{"formula": "LiCr2VO6", "sg": "R3", "xc": "HSE06", "calculated VBM–CBM gap [eV]": 2.52}
{"formula": "Ba2PtSn2", "sg": "C2/m", "xc": "r2SCAN", "calculated VBM–CBM gap [eV]": 0.00}
{"formula": "HfZr2Fe", "sg": "C2/m", "xc": "r2SCAN", "calculated VBM–CBM gap [eV]": 0.00}
{"formula": "RbScSe4", "sg": "P4/nbm", "xc": "HSE06", "calculated VBM–CBM gap [eV]": 0.92}
{"formula": "Rb2Sn2(NH3)", "sg": "P21/c", "xc": "HSE06", "calculated VBM–CBM gap [eV]": 1.71}
{"formula": "IrPSe", "sg": "Pbca", "xc": "HSE06", "calculated VBM–CBM gap [eV]": 2.33}
{"formula": "Cs2Er2PaS6", "sg": "C2/m", "xc": "HSE06", "remark": "4f levels left out", "calculated VBM–CBM gap [eV]": 1.96}
{"formula": "Sr2VWO6", "sg": "Fm-3m", "xc": "HSE06", "calculated VBM–CBM gap [eV]": 0.87}
{"formula": "LaGdHf2O7", "sg": "Imma", "xc": "HSE06", "calculated VBM–CBM gap [eV]": 5.48}
{"formula": "Ag2MgF8", "sg": "P21/c", "xc": "HSE06", "calculated VBM–CBM gap [eV]": 3.19}
{"formula": "chalcopyrite MgSiN2", "sg": "I-42d", "xc": "HSE06", "calculated VBM–CBM gap [eV]": 4.74, "expt.": "MgSiN2 (Pna21): band gap = 5.6 eV (X-ray emission and absorption)"}
{"formula": "Mg3Co2Al7", "sg": "C2/c", "xc": "r2SCAN", "calculated VBM–CBM gap [eV]": 0.00}
{"formula": "CoRh2Te6", "sg": "C2/m", "xc": "r²SCAN+rVV10", "calculated VBM–CBM gap [eV]": 0.00}
{"formula": "NaCa2YCl8", "sg": "P2/m", "xc": "HSE06", "calculated VBM–CBM gap [eV]": 6.23}
{"formula": "Ba2ZnBiP", "sg": "P21/m", "xc": "HSE06", "calculated VBM–CBM gap [eV]": 0.82}
{"formula": "Cs2ReI5Br", "sg": "I4mm", "xc": "HSE06", "calculated VBM–CBM gap [eV]": 2.13}